CsMn(CN)3 [Fm-3m] by r2SCAN meta-GGA => mean Bader basin volume (Cs) 36.6 Å³, mean Bader basin volume (Mn) 7.6 Å³, mean Bader basin volume (C) 10.4 Å³, mean Bader basin volume (N) 17.2 Å³